DFT results

With r2SCAN+rVV10//rev-vdW-DF2, we obtain for the reaction CH3O* → HCHO* + H* on Si-terminated NiSi2(111) (remark: the same calculation in rev-vdW-DF2 missed its lab check; the barrier may be too low, as DFT didn't follow the whole path) an activation barrier from the adsorbed reactant of 1.90 eV.

Calculations on the gas-phase ion-pair formation e⁻ + GaH2(SiMe3) → GaH(SiMe3)⁺ + H⁻ + e⁻ with CCSD(T)//ωB97X-D3(BJ) (remark: not checked against measurements) yield a thermochemical threshold energy at 0 K of 8.50 eV.

Calculations on the encounter complex of InCl3 and SiF2 preceding the gas-phase insertion that yields In(SiClF2)Cl2 (multiplicity: singlet) with ωB97X-D3(BJ) yield a In-Cl distance (bond that the reaction breaks) of 2.39 Å, a In-Cl Mayer bond order (bond that the reaction breaks) of 0.68, a In-Si distance (bond that the reaction forms) of 3.30 Å, a In-Si Mayer bond order (bond that the reaction forms) of 0.04, a Si-Cl distance (bond that the reaction forms) of 2.57 Å and a Si-Cl Mayer bond order (bond that the reaction forms) of 0.46.

With harmonic transition-state theory on RPBE//rev-vdW-DF2, we obtain for the surface step AlH2(N(CH3)3)* → AlH(N(CH3)3)* + H* on the Al-terminated RuAl(100) surface a log10 of the forward rate constant in s⁻¹ (200 °C) of 4.8, a log10 of the forward rate constant in s⁻¹ (300 °C) of 6.4, a log10 of the forward rate constant in s⁻¹ (400 °C) of 7.4 and a log10 of the backward rate constant in s⁻¹ (300 °C, per site at unit coverages) of 9.9.

With PBEsol on rescaled r2SCAN geometries, we obtain for a freestanding 1.12 nm (101) film of copper dialuminide in No. 140 (18-atomic-layer slab, both surfaces Al-terminated, unrelaxed spacing of 0.34 Å to the subsurface Cu layer, T = 300 K, transport along [1-1-1]) (remark: not checked against measurements; partly reconstructed from the ideal cut) a ballistic conductance per width (Fermi level shifted by -0.2 eV) of 8.92 G₀/nm, a ballistic conductance per width (Fermi level shifted by -0.1 eV) of 8.32 G₀/nm, a ballistic conductance per width (Fermi level shifted by +0.1 eV) of 8.78 G₀/nm and a ballistic conductance per width (Fermi level shifted by +0.2 eV) of 9.07 G₀/nm.

Calculations on a freestanding 3.04 nm (100) film of rhodium in No. 225 (16 monolayers, 300 K, transport along [011]) with RPBE on rescaled r2SCAN geometries (remark: not checked against measurements) yield a ballistic conductance per width (Fermi level shifted by -0.2 eV) of 67.8 G₀/nm, a ballistic conductance per width (Fermi level shifted by -0.1 eV) of 68.6 G₀/nm, a ballistic conductance per width (Fermi level shifted by +0.1 eV) of 70.4 G₀/nm and a ballistic conductance per width (Fermi level shifted by +0.2 eV) of 70.8 G₀/nm.

With RPBE on rescaled r2SCAN geometries, we obtain for ruthenium monosilicide in No. 221 a formation energy of -0.61 eV per atom. In the lab, RuSi (phase not stated) shows a formation enthalpy of -0.345 eV/atom (298 K).

With harmonic transition-state theory on r2SCAN+rVV10//rev-vdW-DF2, we obtain for the reaction Mo(C6H6)* → Mo* + C6H6* on Mo(321) (remark: the same calculation in rev-vdW-DF2 missed its lab check on barriers; the barrier may be far too high, as the path may not begin at the reactant's lowest pose; DFT didn't follow the whole path) a log10 of the forward rate constant in s⁻¹ (200 °C) of 0.6, a log10 of the forward rate constant in s⁻¹ (300 °C) of 2.8, a log10 of the forward rate constant in s⁻¹ (400 °C) of 4.3 and a log10 of the backward rate constant in s⁻¹ (300 °C, per site at unit coverages) of 4.1.